Simulation summary

HSE06 ΔSCF on r²SCAN+rVV10 geometries run on hydroxylated rutile-phase SnO2(110) with 4.7 on-top OH and 4.7 bridging OH per square nanometre, surface Sn atom (bonded to 5 O, and to N of the adsorbate; 1.9 Å below the adsorbate-free surface's top heavy atom) beside the adsorbed product of the step OH* + N2H4 → NHNH2* + H2O, adsorbed at a surface density of 0.78 × 10¹⁴ per cm² (remark: its lab check passed, but had no case like this; its calibration, in a metal, may not carry over; the product may have lower forms) finished: Sn 3d5/2 core-level binding energy (CLBE, from the surface's pre-adsorption vacuum level, aligned to one measured peak) = 492.22 eV